DFT results

Task: estimate the r2SCAN result for ordered Zr0.125Ti0.875N (space group Fm-3m).
Answer: modulus of rigidity 190 GPa and Young's modulus of elasticity 468 GPa

Task: estimate the r2SCAN result for Li2MgGeO4 (lithium magnesium germanate) (space group Pmn2_1).
Answer: modulus of rigidity 47 GPa and Young's modulus of elasticity 120 GPa

Task: estimate the r2SCAN result for Zn3In2O6 (space group R3m).
Answer: modulus of rigidity 48 GPa and Young's modulus of elasticity 131 GPa

Q: What does r²SCAN+D4 give for Nb2SbS10 (space group P2_12_12)?
A: The modulus of rigidity is 7 GPa and the Young's modulus of elasticity is 18 GPa.

Q: What does r2SCAN give for Ag2MgSiS4 (space group I-42m)?
A: The modulus of rigidity is 18 GPa and the Young's modulus of elasticity is 49 GPa.

Q: What does r²SCAN+U give for HfVBr6 (space group P-31m)?
A: The modulus of rigidity is 4 GPa and the Young's modulus of elasticity is 11 GPa.

Task: estimate the r²SCAN+rVV10 result for Li2Sn2Se3 (space group R-3m).
Answer: modulus of rigidity 27 GPa and Young's modulus of elasticity 67 GPa

Q: What does r²SCAN+rVV10 give for Hg3HfS2Cl6 (space group P2_1/c)?
A: The modulus of rigidity is 12 GPa and the Young's modulus of elasticity is 31 GPa.

Task: estimate the r2SCAN result for Ir2Si3 (space group P6_3/mmc).
Answer: modulus of rigidity 63 GPa and Young's modulus of elasticity 171 GPa

Task: estimate the r2SCAN result for SnWO4 (tin tungstate) (space group Pnna).
Answer: modulus of rigidity 44 GPa and Young's modulus of elasticity 111 GPa

Task: estimate the r2SCAN result for Ag2BeGeS4 (space group I-4).
Answer: modulus of rigidity 22 GPa and Young's modulus of elasticity 60 GPa

Task: estimate the r2SCAN result for GaTiTaO6 (space group Pna2_1).
Answer: modulus of rigidity 97 GPa and Young's modulus of elasticity 254 GPa

Task: estimate the r2SCAN result for MgAu3 (space group Pm-3m).
Answer: modulus of rigidity 26 GPa and Young's modulus of elasticity 74 GPa

Q: What does r²SCAN+rVV10 give for ScGaO3 (space group P6_3cm)?
A: The modulus of rigidity is 93 GPa and the Young's modulus of elasticity is 241 GPa.

Q: What does r2SCAN give for LiCu2Ga4 (space group P4/mmm)?
A: The modulus of rigidity is 45 GPa and the Young's modulus of elasticity is 113 GPa.

Task: estimate the r²SCAN+rVV10 result for CsNd3Se4 (space group P63/mmc).
Answer: modulus of rigidity 25 GPa and Young's modulus of elasticity 64 GPa